DFT results

r2SCAN+rVV10 gives a C atom (bonded to F, and to 2 Ni and 2 Al of the surface) of intact adsorbed CF on pristine NiAl(110) (surface coverage 1.08 nm⁻²) (remark: at best metastable, as a reacted form is lower) a d_C-F of 1.38 Å, an adsorbate–substrate bond distance d(C–Ni) of 1.90 Å, an adsorbate–substrate bond distance d(C–Al) of 2.16 Å and a perpendicular height above the outermost heavy atom of the adsorbate-free substrate of 0.9 Å.
r2SCAN+rVV10 predicts that a C atom (in C4F6; bonded to F and 2 C, and to Si of the surface) of reacted hexafluorobutadiene (inserted into a surface Si-O bond) on dried amorphous SiO2, with strained, exposed Si and 1.4 free OH per nm² (coverage 0.69 per nm²) (remark: one small patch, and a learned potential made the glass; the surface is metastable, as it has a lower form; other products may be lower) has a d_C-F of 1.41 Å, a shortest C–C bond of 1.49 Å, a largest bond length d(C–C) of 1.55 Å, an adsorbate–substrate bond distance d(C–Si) of 1.91 Å and a perpendicular height above the outermost heavy atom of the adsorbate-free substrate of 0.0 Å.
r2SCAN+rVV10 gives a C atom (in CF; bonded to F, and to N and Al of the surface) of reacted CF2 (split into CF (on Al and N) and F (on Al)) on bare AlN(10-10) (coverage 1.08 per nm²) (remark: other products may be lower) a d_C-F of 1.37 Å, an adsorbate–substrate bond distance d(C–N) of 1.28 Å, an adsorbate–substrate bond distance d(C–Al) of 2.02 Å and a perpendicular height above the outermost heavy atom of the adsorbate-free substrate of 0.9 Å.
r2SCAN+rVV10 gives a C atom (in C4F4; bonded to F and 2 C, and to Mo of the surface) of reacted hexafluorobutadiene (split into C4F4 (on Mo) and 2 × F (on Mo)) on bare Mo(110) (coverage 0.89 per nm²) (remark: other products may be lower) a d_C-F of 1.34 Å, a shortest C–C bond of 1.41 Å, a largest bond length d(C–C) of 1.43 Å, an adsorbate–substrate bond distance d(C–Mo) of 2.36 Å and a perpendicular height above the outermost heavy atom of the adsorbate-free substrate of 2.3 Å.